DFT results

monoclinic GaTe [C2/m], sheet, 2 layers
functional: r2SCAN+D3(BJ)
mean distance to the nearest neighbour: 2.539 Å
height between the outermost atoms: 13.00 Å
mean spacing of the layers: 7.619 Å

Pd-Cu-Ga compound Pd4Cu3Ga [I4/mmm], neutral antisite Pd on the Ga sublattice, 32-atom supercell
functional: DFT-HSE06
density of states within about 0.4 eV of the Fermi level: 0.198 states/eV per atom

SrTiP2O8 [C2/c], Ge at the P position, on 1 of 8 sublattice sites
functional: DFT-r2SCAN
net spin moment of the cell: 1 μB
largest spin moment on one atom: 0.662 μB

ordered RbMg0.5Cd0.5F3 [Fm-3m], neutral F self-interstitial, 30-atom supercell
functional: DFT-HSE06
theoretical widest gap near the Fermi level: 3.966 eV
theoretical gap between filled and empty levels: 3.352 eV
net spin moment of the cell: 1 μB
largest spin moment on one atom: 0.495 μB